monoclinic hafnium dioxide, C_O center, O site with 4 Hf ligands, mean bond length 2.20 Å, net spin moment 1 μB when the charge is +1 and 0 μB when it is 0, metastable geometry at charge +1; DD-r²SCAN (remark: one charge is never the lowest (negative U)); total mass-weighted distortion ΔQ (+1/0): 2.95 amu^½ Å; largest shift in atomic position between the relaxed +1 and 0 charge states: 0.17 Å